First-principles data

r²SCAN with semicore states predicts that an In atom (bonded to 5 O at 2.12 to 2.22 Å) in a-InGaZnO (In:Ga:Zn = 4:1:1) (defect-free, quenched sample 7) (remark: such values missed their lab check, which had only other elements; a learned potential made the glass) has a C_Q (e²qQ/h) of ¹¹⁵In of 134 MHz.
r2SCAN predicts that a primary Si recoil in SiO2 (α-quartz structure, bonded to 4 O, 180-atom cell at 0 K, kicked about 3° off [11-20], 56° from pointing at a bonded neighbour, on a line that passes 0.3 Å from the Si atom 4.9 Å ahead, one trajectory after a recoil of 35.7 eV) (remark: not checked against measurements) has a stored energy of the relaxed damage of 6.78 eV.
RPBE//r²SCAN+rVV10 predicts that the reaction Hf(NMe2)2* + F* + HNMe2(g) → Hf(NMe2)3* + HF(g) at a top Hf atom (originally bonded to 6 F) on HfOF2 in the amorphous phase (1.39 nm² cell) (remark: not checked against measurements; one site of one small amorphous model) has a reaction energy of the ligand's uptake of 2.35 eV.
r2SCAN predicts that a vacancy–P defect pair (VC–PC) in 4H-SiC (4H polytype, charge -1, C1 symmetry, atom: the defect's P, with 4 Si as neighbours) (remark: the structure may be metastable in r2SCAN) has an Einstein wavenumber ν̃_E in the stiffest direction with the remaining atoms held fixed of 470 cm⁻¹, a ν̃_E (intermediate-stiffness axis, all other atoms fixed) of 451 cm⁻¹ and an Einstein wavenumber along the softest principal axis (all other atoms fixed) of 397 cm⁻¹.
DD-PBE0 on r²SCAN geometries predicts that an extra Ir atom in amorphous In2O3 (charge -1, mean over cells) (remark: not checked against measurements; a learned potential made the glass; charge or spin leaves the guest in some cells; an electronic state is unsure; a lower path may be missing) has a barrier to diffuse 10 Å from its lowest-energy site of 3.14 eV.
r²SCAN+rVV10 gives Si in an interstitial position (Si_i) in BiSbTe3 (#10) (an ordered alloy) a shortest Si–Te separation, defect charge +4 of 2.49 Å and a shortest Si–Te separation, defect charge +2 of 2.86 Å.
HSE06 on r²SCAN geometries predicts that an O atom (bonded to 4 In; 3.51 Å from the defect) at an O vacancy holding two H (charge +2; as one H on metal and a hydroxyl; the missing O was bonded to 4 In; nearest metals In at 2.0 Å, In at 2.3 Å, In at 2.4 Å, In at 2.9 Å and In at 4.0 Å) in non-crystalline In2O3 (remark: such values missed their lab check; a learned potential made the glass) has an oxygen-17 quadrupolar coupling C_Q of 2.38 MHz.
PBEsol ΔSCF on r²SCAN+rVV10 geometries gives an N atom (in C2H8NOTi; bonded to H, 2 C and Ti; donating an H bond to O) of the adsorbed product of the step (O)2Ti(NMe2)2* + H2O → (O)2Ti(NMe2)(OH)* + HNMe2 (earlier: Ti(NMe2)4 binds at O-H and loses NMe2 as HNMe2, then the grafted group loses NMe2 as HNMe2 to another O-H) on hydroxylated anatase TiO2(001) at a terminal OH coverage of 4.7 nm⁻² (coverage 0.78 per nm²) (remark: its lab check passed, but had no case like this; the real surface's full reconstruction is left out; one NMe2 had taken a further hydrogen beforehand, which the equation doesn't show; the product may have lower forms) a N 1s binding energy (referenced to the vacuum level of the adsorbate-free surface, calibrated to one measured line) of 406.05 eV.